Crystal; Symmetry; Functional; Enthalpy of formation [eV/atom]
samarium tungsten molybdenum oxide Sm₆WMo₅O₁₈; P2₁; r²SCAN+U; -2.91